Computed values

- β-gallium oxide, Zn_Ga–H_i complex, charge +1, spin 1/2, on the Ga site with 4 O at a mean 1.84 Å, about C1 symmetry, nucleus: Ga with 4 O at 1.81 to 1.86 Å, 3.3 Å from the atom with the most spin: r²SCAN on HSE06 geometries (remark: the isotropic part lacks core polarization; in a test radical the isotropic part was over 25% off the all-electron value) ⁶⁹Ga isotropic hyperfine coupling -33.3 MHz, anisotropic part (A∥ − a_iso)/2 of the ⁶⁹Ga hyperfine interaction 0.67 MHz